Computed values

r2SCAN meta-GGA predicts that Ca3Ag4Sn2 (space group C2/m) has an imaginary part of the interband dielectric function at 3 eV of 5.9 and an imaginary part of the interband dielectric function at 5 eV of 5.0. r2SCAN+rVV10 predicts that TlPt2S3 (thallium platinum sulfide) (space group No. 166) has a mean Tl Bader volume of 28.2 Å^3, a mean Pt Bader volume of 17.9 Å^3 and a mean S Bader volume of 22.3 Å^3. r2SCAN meta-GGA gives intermetallic La4RhCu (space group No. 11) a formation energy of -0.33 eV per atom. r2SCAN+rVV10 predicts that UAsTe (space group No. 129) has an electric field gradient Vzz at As of -28.6 ×10²¹ V/m², an As quadrupolar asymmetry parameter ηQ of 0.00, an abs(CQ) for As of 215 MHz, a highest ν_NQR(As) of 107 MHz, an electric field gradient Vzz at Te of -3.21 ×10²¹ V/m² and a Te quadrupolar asymmetry parameter ηQ of 0.00. r2SCAN meta-GGA predicts that Ba2Cu3Au (space group Fmmm) has an imaginary part of the interband dielectric function at 0.5 eV of 29, an imaginary part of the interband dielectric function at 0.75 eV of 28, an imaginary part of the interband dielectric function at 1 eV of 20, an imaginary part of the interband dielectric function at 1.25 eV of 16, an imaginary part of the interband dielectric function at 1.5 eV of 19 and an imaginary part of the interband dielectric function at 2 eV of 12. r2SCAN meta-GGA predicts that intermetallic IrZn6 (space group No. 65) has a σ_abs/V for a small spherical nanoparticle in water at λ = 400–700 nm of 15 μm²/μm³ and a σ_abs/V for a small spherical nanoparticle in water at λ = 700–1350 nm of 6.3 μm²/μm³. r2SCAN meta-GGA predicts that intermetallic Co4PdPt5 (space group No. 123) has a volume per atom of 13.7 Å³ per atom. r2SCAN+rVV10 gives HfP2S7 (space group No. 70) a B0 of 20 GPa. r2SCAN meta-GGA gives the 119Sn Mössbauer spectrum of Sr3Ag2Sn4 (space group C2/m) an average isomer shift relative to CaSnO3 or SnO2 of 1.94 mm/s. r2SCAN+U+rVV10 gives KCrVBr6 (potassium chromium vanadium bromide) (space group No. 163) a formation energy of -1.26 eV per atom. r2SCAN+U gives MgMn2SnO6 (magnesium manganese tin oxide) (space group No. 146) a magnetic polarization J of 0.86 T. r2SCAN meta-GGA gives YNi3Ga2 (space group P-62m) an ωp of 3.13 eV, an rms electron group velocity at EF of 3.12 ×10⁵ m/s, a figure of merit ρ0λ of 17.4 ×10⁻¹⁶ Ω m², a minimum plasma frequency of 2.91 eV, a maximum plasma frequency of 3.51 eV and a ρλ product along the best axis of 12.2 ×10⁻¹⁶ Ω m².